Simulation summary

With r2SCAN, we obtain for InAlPSb (P3m1) (keeping the InGaPSb lattice) an elastic tensor component C$_{33}$ of 134.5 GPa, an elastic tensor component C$_{44}$ of 25.12 GPa, a ν$_H$ of 0.281, a polycrystalline longitudinal elastic wave velocity v$_l$ of 4.873 km s⁻¹, a transverse elastic wave velocity in the polycrystal of 2.688 km s⁻¹ and an elastic Debye temperature θ$_D$ of 296.4 K.

Calculations on triclinic tetrathiafulvalene (C$_6$H$_4$S$_4$) (at p = 1 GPa) with HSE12 yield a calculated electronic band gap of 2.82 eV.